crystal & space group & system & method & density of states within about 0.4 eV of the Fermi level [states/eV per atom] \\
\hline
C15 YRh2 & - & neutral boron interstitial (B_i), 24-atom cell & DFT-PBE & 0.705 \\
Ta3TiZn2Si2 & Fmm2, #42 & - & AM05 & 0.443 \\